Calculated properties

Calculations on a Si dangling bond (backed by three O) near the interface of SiO2 on Si0.75Ge0.25(110) strained to Si (4.3 Å into the amorphous SiO2 from interface 2, total charge 0, reaction: Si-H + H2O → Si-OH + H2) with HSE06 + transition-state theory with a kT/h prefactor (remark: one path at one site in one model; may include a change elsewhere in the stack; not checked against measurements) yield a log₁₀ of the forward reaction rate (s⁻¹) including zero-point energy at 125 °C of 3.8, a log₁₀ of the forward reaction rate (s⁻¹) including zero-point energy at 400 °C of 7.8, a log10 of the ZPE-corrected reverse rate constant in s⁻¹ at 125 °C of -14.0 and a log10 of the ZPE-corrected reverse rate constant in s⁻¹ at 400 °C of -2.8.